Heusler AlHfPd2
functional: r²SCAN+rVV10
volumetric mass density: 10.77 g/cm³
signed distance to the hull of all other phases (positive above): 1 meV/atom
cohesive energy: 5.66 eV atom⁻¹
Fermi-level density of states: 0.54 per eV per atom

Sn2AsS (R-3m)
functional: r2SCAN meta-GGA
volumetric mass density: 5.98 g/cm³
signed distance to the hull of all other phases (positive above): 98 meV/atom
Fermi-level density of states: 0.47 per eV per atom

Si6B2As4O21 (P3)
functional: r²SCAN+rVV10
volumetric mass density: 3.01 g/cm³
signed distance to the hull of all other phases (positive above): 55 meV/atom
cohesive energy: 5.84 eV atom⁻¹

GeSb2O5 (C2/c)
functional: DFT (PBEsol)
volumetric mass density: 4.62 g/cm³

Ba2AgPF2 (P6_3/mmc)
functional: BEEF-vdW
volumetric mass density: 5.15 g/cm³

MoVKO6 (Cc)
functional: r2SCAN meta-GGA
volumetric mass density: 3.52 g/cm³
signed distance to the hull of all other phases (positive above): 20 meV/atom
cohesive energy: 5.46 eV atom⁻¹

HfAu4 (P21/m)
functional: r2SCAN meta-GGA
volumetric mass density: 18.05 g/cm³
signed distance to the hull of all other phases (positive above): -23 meV/atom
cohesive energy: 4.43 eV atom⁻¹
Fermi-level density of states: 0.28 per eV per atom

Zn2SiSe4 (I-4)
functional: r²SCAN+rVV10
volumetric mass density: 4.93 g/cm³
signed distance to the hull of all other phases (positive above): 13 meV/atom
cohesive energy: 3.39 eV atom⁻¹

SnNb2Ti (P4_2/mmc)
functional: r2SCAN meta-GGA
volumetric mass density: 7.92 g/cm³
signed distance to the hull of all other phases (positive above): 44 meV/atom
cohesive energy: 5.45 eV atom⁻¹
Fermi-level density of states: 1.15 per eV per atom

CuLuSeS (P3m1)
functional: r2SCAN meta-GGA
volumetric mass density: 7.05 g/cm³
signed distance to the hull of all other phases (positive above): 26 meV/atom
cohesive energy: 4.87 eV atom⁻¹

CsSnIBr2 (Pmc21)
functional: r²SCAN+rVV10
volumetric mass density: 4.44 g/cm³
cohesive energy: 2.99 eV atom⁻¹

SrCaZr2O6 (P21/m)
functional: r2SCAN meta-GGA
volumetric mass density: 5.03 g/cm³
signed distance to the hull of all other phases (positive above): 11 meV/atom
cohesive energy: 6.81 eV atom⁻¹